Simulation summary

HSE gives a neutral vacant Si site in ZnMgSiO$_{4}$ (C2/m, No. 12) (28-atom cell) a calculated widest gap near the Fermi level of 2.498 eV, a calculated gap between filled and empty levels of 1.190 eV, a net spin moment of the cell of 4 μB and a largest spin moment on one atom of 0.861 μB.